| Formula | Symmetry | System | Theory | Result |
|---|---|---|---|---|
| Ag2Ga2GeO6 | C2/m | at 9 GPa | DFT-r2SCAN | volume per atom 11.4 Å³/atom |
| tetragonal Ni₂Pt₅Co | #139 | - | DFT-r2SCAN | magnetic moment 0.68 μB/atom |
| monoclinic Ni₃Pt₆Nb₂Sc | #12 | - | DFT-r2SCAN | mean bond length at the Sc site for 12-fold coordination 2.763 Å; mean bond length at the Nb site for 12-fold coordination 2.736 Å |
| orthorhombic MnCa₂O₃ | #71 | - | DFT-r2SCAN | magnetic moment 0.58 μB/atom |